antiperovskite Ca3SnO [Pm-3m], -4.5% uniaxial strain along [111]
functional: GAM
remark: without LO-TO splitting
top zone-centre optical mode: 287 cm-1